First-principles data

DFT-HSE06 predicts that a regular Si-Si bond with added OH near the interface of Si4O5N2 on Si(001) (Si side of interface 1, d = 1.0 Å) (remark: one site in one model; a lower structure may be missing; the defect moves or rebonds away from this site; this method missed its lab check) has an energy of the +1/-1 charge transition level above the valence-band maximum of silicon of 0.96 eV. HISS gives interstitially incorporated H close to where the SiO2 film meets the Si(001) substrate in model 2 (site in a-SiO2 at 3.9 Å from interface no. 1, coordinated by 1 H in the +1 state and by 1 H in the -1 state) (remark: one site in one model; its rebonding leaves an atom further out short of a bond; the defect moves or rebonds away from this site; the same calculation in HSE06 missed its lab check) an energy of the +1/0 charge transition level above the valence-band maximum of silicon of 0.35 eV and an energy of the 0/-1 charge transition level above the valence-band maximum of silicon of 1.21 eV. HISS gives an interstitial H atom near the interface of a HfSiO4 layer on Si(001) (0.2 Å into the amorphous HfSiO4 from interface 1, the upper (001) face of Si against HfSiO4, bonded to 1 Hf + 1 Si at charge +1, bonded to 1 Si at charge -1) (remark: one site in one model; one charge is only metastable; includes a wider rearrangement of the stack; its rebonding leaves an atom further out short of a bond; not converged with the cell's size; the same calculation in HSE06 missed its lab check) an energy of the +1/0 charge transition level above the valence-band maximum of silicon of 2.38 eV.